monoclinic Ag₂CdSnSeS₃ (space group Cm), N substituting for Se, at the defect's most favorable μ limit by r2SCAN+rVV10 with HSE06 band edges -> defect formation energy with E_F halfway between the VBM and CBM 3.60 eV
rhombohedral HgCd₂O₃ (space group R3̄m), Li substituting for Hg, in equilibrium with the competing phases the host would decompose into by r2SCAN with HSE06 band edges (remark: further charges may be stable) -> defect formation energy with E_F halfway between the VBM and CBM 2.11 eV
monoclinic bismuth disulfide (BiS₂) (space group C2/m), F substituting for S, 4i site, fractional coordinates 0.16, 0, 0.84, growth regime where this defect forms most readily by r2SCAN+rVV10 with HSE06 band edges -> defect formation energy with E_F halfway between the VBM and CBM 0.86 eV
Nb2Se9 (space group P-1), N on Se's site, site 2i at 0.08 0.84 0.17, in the growth that favours it most by r2SCAN+rVV10 with HSE06 band edges -> defect formation energy with E_F halfway between the VBM and CBM 2.78 eV
monoclinic K₂Ca₆Si₄O₁₅ (space group P2/c), K antisite on the Ca site, 2e site at (0, 0.7, 0.25), most favorable growth conditions for the defect by r2SCAN with HSE06 band edges (remark: further charges may be stable) -> defect formation energy with E_F halfway between the VBM and CBM -0.79 eV
corundum-type indium sulphide, Zn substituting for In, at the defect's most favorable μ limit by r2SCAN with HSE06 band edges -> defect formation energy with E_F halfway between the VBM and CBM 1.59 eV
Ag2ScInO4 (space group P-3m1), F on O's site, site 2d at 1/3 2/3 0.08, in equilibrium with the phases into which the crystal would decompose by r2SCAN with HSE06 band edges -> defect formation energy with E_F halfway between the VBM and CBM 0.90 eV
monoclinic Ca₂LaNbO₆ (space group Pc), missing La atom, at the defect's most favorable μ limit by r2SCAN with HSE06 band edges -> defect formation energy with E_F halfway between the VBM and CBM 0.87 eV